Relaxed structures from a DFT study of the Sb vacancy at the Sb core of the 30° Shockley partial in AlSb (F-43m)

They can include metastable forms and reference structures, such as a clean host or a free molecule. Learned potentials proposed many of the starting structures, and made any amorphous part.

The defect in the dipole's cell (Al288Sb287, charge -3), relaxed in r2SCAN:
575
Lattice="23.3494 -21.4254 1.0394 22.1577 21.4254 -0.9375 0 0 17.4789" pbc="T T T"
Sb 13.621 10.272 -0.401
Al 16.159 11.144 -0.265
Al 31.291 11.152 -0.33
Sb 18.719 6.674 -0.216
Sb 26.306 6.661 -0.18
Al 21.246 7.553 -0.178
Al 28.821 7.554 -0.238
Sb 21.224 10.229 -0.191
Sb 28.788 10.222 -0.243
Al 23.749 11.118 -0.185
Sb 16.187 13.825 -0.236
Al 18.728 14.705 -0.158
Al 26.272 14.692 -0.179
Al 26.375 3.99 -0.12
Sb 23.753 13.79 -0.145
Sb 18.8 17.381 -0.065
Sb 26.302 17.355 -0.088
Al 23.974 0.423 0.035
Al 21.347 18.282 -0.042
Al 14.032 -3.125 0.274
Al 29.259 -3.123 0.251
Sb 31.908 -7.564 0.421
Sb 11.576 -4.116 0.419
Sb 34.462 -3.907 0.415
Al 11.635 -6.747 0.474
Al 34.44 -6.613 0.522
Sb 9.122 -7.629 0.638
Sb 6.914 -0.42 0.707
Al 6.628 -3.073 0.777
Al 37.027 -3.062 0.908
Al 4.441 0.393 1.007
Sb 44.93 -0.464 1.153
Al 42.431 0.443 1.226
Sb 4.707 3.081 1.318
Al 7.325 3.898 1.321
Sb 37.201 -0.401 1.365
Sb 7.277 6.615 1.491
Al 37.586 4.085 1.613
Sb 37.621 6.748 1.65
Al 9.796 7.547 1.699
Sb 12.438 3.08 1.807
Sb 35.077 3.257 1.807
Al 32.587 7.621 1.803
Sb 32.565 10.278 1.827
Al 12.342 11.175 1.76
Sb 10.326 -0.573 1.945
Sb 14.912 6.685 1.866
Sb 30.094 6.674 1.937
Sb 17.429 10.247 1.933
Al 14.944 3.999 1.95
Al 30.155 4 2.003
Sb 22.52 6.662 2.014
Al 17.441 7.567 1.957
Al 25.04 7.551 2.005
Sb 25.012 10.223 1.995
Al 19.96 11.129 1.991
Al 27.53 11.118 1.95
Sb 19.978 13.807 2.031
Sb 27.523 13.784 1.986
Al 22.508 14.699 2.048
Sb 32.739 -0.452 2.118
Sb 20.058 3.106 2.061
Sb 27.648 3.101 2.067
Al 22.58 3.987 2.077
Sb 22.561 17.373 2.144
Al 25.091 18.281 2.111
Sb 25.286 -0.468 2.214
Sb 17.657 -0.447 2.245
Al 12.724 0.427 2.233
Al 20.175 0.432 2.222
Al 27.798 0.428 2.178
Sb 20.424 -18.299 2.393
Al 22.958 -17.41 2.352
Sb 23.01 -14.728 2.441
Al 25.55 -13.854 2.447
Al 22.98 -6.697 2.446
Sb 22.91 -4.022 2.369
Al 17.819 -3.118 2.386
Al 25.433 -3.14 2.377
Al 17.978 -13.802 2.503
Sb 25.554 -11.169 2.482
Sb 17.972 -11.131 2.527
Al 20.492 -10.251 2.481
Al 28.09 -10.285 2.53
Sb 20.457 -7.577 2.46
Sb 28.07 -7.6 2.5
Al 15.389 -6.682 2.536
Sb 15.315 -4.013 2.462
Sb 30.557 -4.014 2.479
Al 33.085 -3.077 2.531
Al 30.6 -6.693 2.58
Al 10.366 -3.157 2.592
Al 35.059 0.717 2.616
Sb 33.167 -11.176 2.694
Al 12.921 -10.249 2.659
Sb 12.884 -7.585 2.671
Sb 35.714 -7.55 2.741
Al 7.873 -6.728 2.836
Sb 7.878 -4.076 2.889
Al 38.265 -6.696 2.979
Al 8.087 0.411 2.988
Sb 38.327 -4.016 3.069
Al 40.894 -3.14 3.167
Sb 3.138 -0.466 3.198
Al 0.645 0.442 3.283
Sb 41.165 -0.469 3.392
Al 38.668 0.405 3.499
Sb 8.5 3.043 3.598
Sb 38.813 3.108 3.748
Al 11.066 3.879 3.929
Sb 11.073 6.6 3.914
Al 36.367 7.626 3.854
Al 33.872 4.177 4.004
Sb 33.832 6.815 3.993
Al 13.599 7.545 4.024
Sb 13.608 10.247 3.97
Al 31.308 11.145 4.032
Al 28.83 7.565 4.126
Sb 28.796 10.234 4.124
Al 16.146 11.135 4.106
Sb 16.171 13.822 4.139
Sb 16.249 3.109 4.172
Sb 31.426 3.104 4.174
Al 18.776 3.993 4.231
Al 26.376 3.99 4.246
Sb 18.72 6.671 4.157
Sb 26.315 6.664 4.186
Al 21.248 7.555 4.193
Sb 21.228 10.232 4.177
Al 23.754 11.123 4.183
Sb 23.765 13.798 4.221
Al 18.712 14.701 4.218
Al 26.289 14.696 4.186
Al 31.514 0.409 4.327
Sb 23.865 3.099 4.27
Sb 18.772 17.378 4.319
Sb 26.337 17.369 4.269
Al 21.313 18.281 4.338
Sb 21.501 -0.46 4.397
Sb 29.011 -0.465 4.408
Al 16.377 0.438 4.432
Al 24.01 0.426 4.386
Sb 24.207 -18.302 4.531
Al 26.767 -17.425 4.523
Al 21.63 -3.132 4.543
Sb 13.859 -0.465 4.534
Al 19.164 -17.4 4.593
Sb 26.807 -14.739 4.638
Al 21.747 -13.832 4.632
Sb 24.251 -7.592 4.641
Al 19.189 -6.688 4.645
Sb 19.117 -4.016 4.566
Sb 26.718 -4.034 4.586
Al 29.243 -3.128 4.628
Sb 19.221 -14.718 4.672
Al 29.355 -13.869 4.693
Sb 21.75 -11.151 4.665
Sb 29.369 -11.171 4.727
Al 24.28 -10.272 4.662
Al 16.713 -10.244 4.724
Sb 16.676 -7.576 4.705
Al 26.782 -6.711 4.67
Al 14.066 -3.131 4.662
Sb 14.203 -11.143 4.811
Al 31.9 -10.255 4.849
Sb 31.912 -7.556 4.791
Sb 34.481 -3.903 4.78
Al 11.613 -6.667 4.861
Al 34.447 -6.61 4.889
Sb 11.556 -3.98 4.853
Sb 9.125 -7.619 5.002
Al 6.709 -3.159 5.121
Al 35.12 0.717 5.233
Al 37.069 -3.093 5.257
Sb 6.948 -0.481 5.257
Al 4.441 0.43 5.384
Sb 44.846 -0.462 5.548
Al 42.349 0.447 5.632
Sb 37.441 -0.467 5.714
Sb 4.652 3.11 5.689
Al 7.214 3.985 5.753
Sb 7.254 6.673 5.866
Al 37.614 4.09 5.954
Sb 37.63 6.754 6.022
Sb 35.123 3.235 6.132
Al 9.8 7.536 6.06
Al 12.339 11.173 6.127
Sb 12.396 3.042 6.213
Sb 14.894 6.659 6.238
Al 32.581 7.627 6.204
Sb 32.565 10.281 6.208
Al 14.934 3.969 6.326
Al 30.144 4.004 6.34
Sb 30.087 6.678 6.305
Al 17.429 7.552 6.325
Sb 17.423 10.235 6.3
Al 27.53 11.109 6.321
Sb 20.076 3.108 6.432
Sb 27.639 3.1 6.437
Al 22.593 3.991 6.447
Sb 22.526 6.665 6.382
Al 25.046 7.551 6.371
Sb 25.011 10.222 6.363
Al 19.957 11.121 6.358
Sb 19.979 13.798 6.395
Sb 27.516 13.774 6.361
Al 22.509 14.694 6.413
Sb 32.957 -0.391 6.469
Sb 22.567 17.369 6.5
Al 25.097 18.277 6.471
Sb 17.744 -0.458 6.584
Sb 25.25 -0.473 6.605
Al 20.24 0.436 6.571
Al 27.752 0.427 6.578
Al 22.941 -17.404 6.724
Sb 22.902 -4.025 6.747
Sb 20.405 -18.296 6.765
Sb 23.003 -14.723 6.811
Al 25.539 -13.84 6.821
Sb 20.452 -7.575 6.839
Al 22.977 -6.7 6.822
Sb 15.358 -4.034 6.829
Sb 30.581 -3.989 6.843
Al 17.856 -3.129 6.751
Al 25.425 -3.144 6.752
Al 12.657 0.416 6.783
Al 17.985 -13.798 6.873
Sb 25.553 -11.157 6.852
Sb 17.972 -11.126 6.906
Al 20.493 -10.25 6.857
Al 28.091 -10.276 6.901
Sb 28.079 -7.589 6.869
Al 15.412 -6.703 6.899
Al 30.611 -6.674 6.948
Al 33.116 -3.042 6.888
Al 12.931 -10.279 7.004
Sb 12.911 -7.622 6.99
Sb 33.166 -11.185 7.057
Sb 35.708 -7.551 7.112
Al 7.871 -6.766 7.213
Al 10.37 -3.282 7.172
Sb 7.858 -4.112 7.3
Al 38.256 -6.694 7.36
Sb 38.306 -4.01 7.467
Sb 3.121 -0.465 7.545
Al 40.87 -3.129 7.553
Al 0.635 0.446 7.623
Al 7.993 0.468 7.552
Sb 10.366 -0.67 7.786
Sb 41.08 -0.452 7.822
Al 38.572 0.479 7.963
Sb 8.466 3.098 7.972
Sb 38.8 3.156 8.134
Al 36.363 7.631 8.228
Al 11.057 3.908 8.328
Al 33.87 4.057 8.347
Sb 11.063 6.618 8.287
Sb 13.608 10.249 8.337
Sb 33.855 6.728 8.352
Al 13.598 7.549 8.395
Al 31.295 11.137 8.403
Sb 16.268 3.109 8.541
Sb 31.391 3.131 8.533
Sb 18.725 6.679 8.524
Al 28.823 7.551 8.5
Sb 21.227 10.233 8.547
Sb 28.789 10.219 8.496
Al 16.149 11.129 8.474
Sb 16.18 13.814 8.503
Al 31.598 0.468 8.613
Sb 23.866 3.096 8.645
Al 18.787 4.003 8.596
Al 26.378 3.989 8.619
Sb 26.308 6.661 8.559
Al 21.253 7.558 8.561
Al 23.752 11.12 8.553
Sb 23.754 13.793 8.592
Al 18.722 14.699 8.583
Al 26.276 14.685 8.56
Sb 26.3 17.354 8.642
Sb 29.086 -0.455 8.742
Sb 18.793 17.376 8.675
Al 21.337 18.281 8.705
Sb 21.468 -0.459 8.8
Al 16.55 0.447 8.781
Al 23.981 0.422 8.778
Sb 24.19 -18.299 8.902
Al 26.737 -17.412 8.919
Al 21.621 -3.132 8.923
Sb 14.097 -0.486 8.869
Al 19.168 -17.395 8.976
Sb 19.223 -14.715 9.047
Sb 26.797 -14.729 9.01
Al 21.75 -13.833 9.01
Sb 21.757 -11.152 9.037
Al 24.287 -10.273 9.04
Sb 24.259 -7.592 9.013
Al 19.177 -6.686 9.025
Al 26.79 -6.71 9.042
Sb 19.104 -4.012 8.961
Sb 26.729 -4.03 8.954
Al 14.123 -3.166 9.034
Al 29.257 -3.123 8.991
Al 29.342 -13.856 9.09
Sb 29.363 -11.164 9.104
Al 16.7 -10.241 9.102
Sb 16.659 -7.569 9.098
Sb 14.181 -11.124 9.199
Al 31.898 -10.26 9.216
Sb 31.907 -7.56 9.159
Al 11.681 -6.859 9.233
Sb 11.695 -4.235 9.238
Sb 34.461 -3.905 9.154
Al 34.439 -6.612 9.261
Sb 9.135 -7.642 9.372
Al 6.652 -3.163 9.508
Al 37.026 -3.061 9.648
Sb 6.717 -0.478 9.671
Al 4.272 0.451 9.801
Sb 44.929 -0.466 9.929
Al 42.429 0.443 9.982
Sb 37.202 -0.4 10.103
Sb 4.632 3.116 10.069
Al 7.21 3.97 10.18
Sb 7.249 6.662 10.252
Al 37.587 4.086 10.355
Sb 37.622 6.749 10.395
Al 9.791 7.545 10.44
Sb 35.078 3.259 10.548
Al 32.587 7.623 10.543
Al 12.34 11.172 10.497
Sb 12.429 3.066 10.566
Sb 14.905 6.679 10.603
Sb 32.565 10.279 10.569
Sb 10.416 -0.677 10.71
Al 14.949 3.995 10.688
Al 30.156 4 10.742
Sb 30.094 6.675 10.677
Al 17.438 7.563 10.696
Al 25.043 7.551 10.744
Sb 17.426 10.244 10.672
Sb 25.011 10.221 10.733
Al 19.959 11.128 10.73
Al 27.53 11.112 10.689
Sb 27.521 13.775 10.725
Sb 20.069 3.108 10.803
Sb 27.649 3.101 10.808
Al 22.588 3.989 10.817
Sb 22.523 6.663 10.753
Sb 19.978 13.805 10.769
Al 22.51 14.698 10.79
Sb 32.738 -0.452 10.856
Al 27.799 0.428 10.919
Sb 22.567 17.372 10.879
Al 25.099 18.28 10.862
Sb 25.287 -0.469 10.959
Sb 17.688 -0.443 11.045
Al 12.801 0.429 11.004
Al 20.2 0.436 10.985
Sb 20.423 -18.299 11.14
Al 22.955 -17.408 11.114
Sb 22.912 -4.024 11.115
Al 17.832 -3.117 11.147
Al 25.435 -3.141 11.119
Sb 23.01 -14.728 11.189
Al 25.548 -13.854 11.213
Al 17.979 -13.802 11.246
Sb 25.555 -11.169 11.231
Al 20.493 -10.253 11.225
Sb 20.459 -7.578 11.206
Sb 28.071 -7.605 11.247
Al 22.982 -6.699 11.19
Sb 30.555 -4.014 11.218
Sb 17.972 -11.131 11.273
Al 28.092 -10.292 11.29
Al 15.39 -6.677 11.295
Al 30.599 -6.694 11.321
Sb 15.324 -4.002 11.266
Al 33.084 -3.077 11.27
Sb 33.163 -11.178 11.426
Al 12.925 -10.256 11.419
Al 10.399 -3.283 11.367
Al 35.058 0.718 11.354
Sb 12.891 -7.594 11.469
Sb 35.712 -7.552 11.478
Al 7.876 -6.76 11.572
Sb 7.884 -4.114 11.636
Al 38.263 -6.698 11.718
Sb 38.325 -4.018 11.808
Al 8.136 0.357 11.814
Al 40.892 -3.142 11.91
Sb 3.17 -0.475 12.037
Sb 41.16 -0.472 12.141
Al 0.668 0.434 12.063
Al 38.664 0.404 12.242
Sb 8.518 3.017 12.331
Sb 38.813 3.107 12.489
Sb 11.07 6.625 12.647
Al 36.366 7.626 12.601
Al 11.074 3.915 12.693
Al 33.871 4.18 12.744
Sb 33.829 6.819 12.735
Sb 13.61 10.254 12.707
Al 13.602 7.554 12.765
Al 16.148 11.139 12.846
Al 31.306 11.152 12.774
Sb 16.247 3.116 12.91
Sb 31.426 3.106 12.915
Sb 18.72 6.672 12.895
Sb 26.315 6.664 12.927
Al 21.247 7.554 12.93
Al 28.83 7.567 12.866
Sb 21.228 10.231 12.915
Sb 28.795 10.235 12.865
Al 23.753 11.122 12.922
Sb 16.173 13.825 12.877
Al 26.293 14.697 12.929
Sb 23.866 3.099 13.013
Al 18.774 3.993 12.966
Al 26.377 3.991 12.986
Sb 23.768 13.796 12.959
Al 18.716 14.701 12.958
Sb 26.356 17.364 13
Sb 29.012 -0.465 13.149
Al 24.014 0.427 13.134
Al 31.514 0.41 13.066
Sb 18.779 17.377 13.057
Al 21.323 18.277 13.08
Sb 21.507 -0.46 13.158
Al 16.308 0.444 13.191
Sb 24.214 -18.307 13.29
Al 19.164 -17.402 13.34
Al 26.777 -17.44 13.341
Sb 19.12 -4.016 13.325
Sb 26.72 -4.034 13.328
Al 21.632 -3.132 13.289
Sb 26.813 -14.751 13.401
Sb 19.222 -14.72 13.414
Al 21.747 -13.834 13.381
Sb 21.752 -11.153 13.408
Al 24.282 -10.274 13.411
Sb 24.254 -7.594 13.384
Al 19.188 -6.687 13.391
Al 26.784 -6.712 13.414
Al 13.993 -3.074 13.426
Al 29.245 -3.129 13.368
Sb 13.761 -0.399 13.375
Al 29.368 -13.897 13.505
Sb 29.373 -11.192 13.488
Al 16.711 -10.241 13.469
Sb 16.675 -7.572 13.459
Sb 31.912 -7.562 13.529
Sb 34.479 -3.905 13.518
Sb 14.203 -11.143 13.569
Al 31.9 -10.261 13.592
Al 11.586 -6.603 13.632
Al 34.446 -6.613 13.628
Sb 11.482 -3.909 13.713
Sb 9.118 -7.615 13.753
Al 6.724 -3.114 13.859
Al 37.066 -3.095 13.997
Al 35.116 0.717 13.971
Sb 7.273 -0.528 14.179
Al 4.706 0.347 14.164
Sb 44.848 -0.468 14.304
Al 42.352 0.446 14.377
Sb 4.742 3.051 14.445
Sb 37.433 -0.469 14.453
Al 7.351 3.82 14.64
Sb 7.298 6.562 14.641
Al 37.611 4.087 14.694
Sb 37.63 6.75 14.763
Al 9.803 7.537 14.814
Sb 12.409 3.125 14.941
Sb 35.12 3.234 14.871
Al 32.579 7.636 14.946
Al 12.341 11.175 14.868
Sb 14.908 6.689 14.975
Sb 30.087 6.681 15.046
Sb 17.431 10.249 15.039
Sb 32.56 10.29 14.953
Al 14.93 4.002 15.053
Al 30.144 4.007 15.08
Sb 22.518 6.659 15.122
Al 25.038 7.543 15.111
Al 17.438 7.569 15.063
Sb 25.001 10.211 15.103
Al 19.964 11.128 15.098
Al 27.517 11.099 15.062
Sb 19.986 13.804 15.135
Sb 27.498 13.756 15.104
Sb 32.956 -0.393 15.209
Sb 20.063 3.107 15.171
Sb 27.64 3.102 15.178
Al 22.583 3.986 15.187
Al 22.517 14.697 15.152
Sb 22.585 17.37 15.237
Al 25.12 18.279 15.208
Sb 17.698 -0.451 15.33
Sb 25.256 -0.471 15.348
Al 20.204 0.435 15.313
Al 27.757 0.429 15.319
Sb 20.409 -18.298 15.51
Al 22.948 -17.411 15.48
Sb 22.907 -4.024 15.489
Al 17.821 -3.122 15.49
Al 25.428 -3.142 15.492
Al 12.196 0.479 15.532
Sb 23.006 -14.729 15.556
Al 17.983 -13.799 15.613
Al 25.545 -13.85 15.579
Sb 25.557 -11.164 15.598
Sb 17.973 -11.128 15.645
Al 20.493 -10.25 15.597
Sb 20.456 -7.577 15.579
Sb 28.081 -7.591 15.611
Al 15.39 -6.677 15.638
Al 22.978 -6.699 15.562
Sb 15.318 -4.01 15.571
Sb 30.583 -3.993 15.582
Al 33.116 -3.043 15.627
Al 12.919 -10.252 15.749
Al 28.094 -10.279 15.651
Sb 12.888 -7.591 15.744
Al 30.613 -6.678 15.688
Sb 33.168 -11.184 15.796
Sb 35.709 -7.55 15.851
Al 7.843 -6.764 15.962
Al 10.136 -2.909 15.958
Al 38.257 -6.692 16.099
Sb 7.786 -4.145 16.059
Sb 38.308 -4.01 16.205
Al 40.873 -3.131 16.291
Sb 3.193 -0.473 16.257
Al 0.699 0.437 16.346
Sb 41.071 -0.454 16.558
Al 9.887 -0.368 16.605
Al 38.565 0.477 16.7
Sb 8.669 2.748 16.767
Sb 38.797 3.153 16.872
Sb 11.096 6.668 17.034
Al 36.361 7.631 16.964
Al 11.037 3.973 17.053
Al 33.869 4.057 17.086
Sb 33.854 6.728 17.091
Al 13.618 7.578 17.135
Sb 16.243 3.109 17.272
Sb 31.391 3.132 17.272
Al 18.764 3.994 17.334
Al 31.6 0.469 17.353
Sb 23.86 3.097 17.384
Sb 13.917 -0.464 17.51
Sb 21.46 -0.459 17.528
Sb 29.089 -0.455 17.482
Al 16.403 0.431 17.488
Sb 24.225 -18.308 17.639
Al 26.793 -17.458 17.657
Al 19.164 -17.397 17.714
Sb 26.821 -14.762 17.747
Al 21.747 -13.832 17.747
Sb 19.098 -4.011 17.686
Sb 26.731 -4.026 17.693
Al 21.614 -3.131 17.656
Sb 19.221 -14.716 17.784
Al 29.371 -13.886 17.822
Sb 21.756 -11.152 17.775
Sb 29.372 -11.185 17.84
Al 24.285 -10.27 17.776
Al 16.698 -10.24 17.835
Sb 16.657 -7.569 17.821
Sb 24.26 -7.59 17.751
Al 19.173 -6.684 17.759
Al 26.79 -6.705 17.778
Sb 14.18 -11.124 17.928
Al 31.901 -10.265 17.957
